Simulation summary

Task: estimate the rVV10 result for CaMgBiCl in R-3m, rhombohedral.
Answer: hole effective mass (harmonic mean over directions) 0.271 m0, modulus of rigidity (Hill average) 19.68 GPa, Young's modulus (Voigt–Reuss–Hill average) 50.31 GPa, single-crystal elastic constant C11 60.67 GPa and single-crystal elastic constant C12 27.91 GPa

Q: What does DFT-PBEsol give for Pd₂CuAl₃ in P4/mmm, tetragonal?
A: The B0 is 158 GPa.

Task: estimate the PET-OMat-S (machine-learned potential) result for TiCuAl₅ in P4/mmm, tetragonal.
Answer: atomic volume 16 Å³ per atom

Task: estimate the DFT-PBEsol result for Pt₅SnP in P4/mmm, tetragonal.
Answer: wavenumber of the lowest-lying optical phonon at the Brillouin zone centre (negative if imaginary) 53.18 cm⁻¹